First-principles data

cubic Cu (space group Fm-3m), brittle cleavage along a (100) sheet of Mo solutes occupying Cu lattice sites, 1 Mo per 4 primitive in-plane unit cells (planar density 3.92 × 10¹⁴ cm⁻²), electrically neutral cell, fracture plane between layers initially 1.79 Å apart by r²SCAN+rVV10 on r²SCAN geometries (remark: the same calculation in r2SCAN missed its lab check) => change in relaxed cleavage energy per molybdenum atom (energy of segregation from the crystal to the cleaved surface, negative means embrittlement) 0.30 eV, relative change in relaxed cleavage energy compared with the pristine crystal 4.7 %